First-principles data

Task: estimate the r2SCAN+rVV10 result for a free-standing HfO2 slab (parent phase: tetragonal P42/nmc, orientation: (100), cation layers: 8) (hkl in the 3.6 × 3.6 × 5.2 Å cell setting, O → 2 F substitution at a coverage of 1 per 37 Å² on each surface) (remark: not checked against measurements; it may have no barrier to the lower form; only metastable).
Answer: average bond distance in metal layer 1 counting from the face with the higher vacuum energy 2.058 Å, average bond distance in metal layer 2 counting from the face with the higher vacuum energy 2.115 Å, average bond distance in metal layer 3 counting from the face with the higher vacuum energy 2.166 Å, average bond distance in metal layer 4 counting from the face with the higher vacuum energy 2.144 Å, average bond distance in metal layer 5 counting from the face with the higher vacuum energy 2.146 Å and average bond distance in metal layer 6 counting from the face with the higher vacuum energy 2.128 Å

Task: estimate the r2SCAN+rVV10 result for an unsupported 8-cation-layer (111) slab cleaved from ferroelectric o-ZrO2 (Pca21) (spontaneous polarization along c, positive termination gains 1 F⁻ and negative termination has 1 O swapped for F, both per 46 Å²) (remark: not checked against measurements).
Answer: mean metal–ligand bond distance ⟨d⟩ in metal layer 1 numbered from the positive polar face 2.140 Å, mean metal–ligand bond distance ⟨d⟩ in metal layer 2 numbered from the positive polar face 2.148 Å, mean metal–ligand bond distance ⟨d⟩ in metal layer 3 numbered from the positive polar face 2.149 Å, mean metal–ligand bond distance ⟨d⟩ in metal layer 4 numbered from the positive polar face 2.148 Å, mean metal–ligand bond distance ⟨d⟩ in metal layer 5 numbered from the positive polar face 2.148 Å and mean metal–ligand bond distance ⟨d⟩ in metal layer 6 numbered from the positive polar face 2.147 Å

Q: What does r2SCAN+rVV10 give for a free-standing (001) film of 6 cation layers cut from non-polar orthorhombic (Pbcn) Hf0.5Zr0.5O2 (indexed on a 5.0 × 5.7 × 5.2 Å cell, Hf and Zr in alternate planes, with 1 H2O taken up on each face per 28 Å² cell) (remark: not checked against measurements)?
A: The mean bond length in cation plane 1 from each surface, averaged over both sides is 2.061 Å, the mean bond length in cation plane 2 from each surface, averaged over both sides is 2.086 Å and the mean bond length in cation plane 3 from each surface, averaged over both sides is 2.090 Å.

Task: estimate the r2SCAN+rVV10 result for a free-standing (101) film of 6 cation layers cut from rutile (P42/mnm) SnO2 (with 1 HCl taken up on each face per 27 Å² cell) (remark: not checked against measurements).
Answer: mean bond length in cation plane 1 from each surface, averaged over both sides 2.085 Å, mean bond length in cation plane 2 from each surface, averaged over both sides 2.062 Å and mean bond length in cation plane 3 from each surface, averaged over both sides 2.061 Å

Q: What does r2SCAN+rVV10 give for a free-standing (100) film of 8 cation layers cut from rock salt (Fm-3m) AlN (bare) (remark: not checked against measurements)?
A: The mean bond length in cation plane 1 from each surface, averaged over both sides is 2.011 Å, the mean bond length in cation plane 2 from each surface, averaged over both sides is 2.021 Å, the mean bond length in cation plane 3 from each surface, averaged over both sides is 2.014 Å and the mean bond length in cation plane 4 from each surface, averaged over both sides is 2.015 Å.

Q: What does r2SCAN+rVV10 give for a free-standing (100) film of 5 cation layers cut from body-centred tetragonal (P42/mnm) GaN (orientation given in the axes of a 5.5 × 5.5 × 3.2 Å cell, both faces clean) (remark: not checked against measurements)?
A: The mean bond length in cation plane 1 from each surface, averaged over both sides is 1.895 Å, the mean bond length in cation plane 2 from each surface, averaged over both sides is 1.941 Å and the mean bond length in cation plane 3 from each surface, averaged over both sides is 1.944 Å.

Q: What does r2SCAN+rVV10 give for a free-standing (001) film of 5 cation layers cut from θ (C2/m) Al2O3 (indexed on a 11.8 × 2.9 × 5.6 Å cell, bare) (remark: not checked against measurements)?
A: The average bond distance in metal layer 1 counting from the face with the higher vacuum energy is 1.777 Å, the average bond distance in metal layer 2 counting from the face with the higher vacuum energy is 1.835 Å, the average bond distance in metal layer 3 counting from the face with the higher vacuum energy is 1.857 Å, the average bond distance in metal layer 4 counting from the face with the higher vacuum energy is 1.816 Å and the average bond distance in metal layer 5 counting from the face with the higher vacuum energy is 1.800 Å.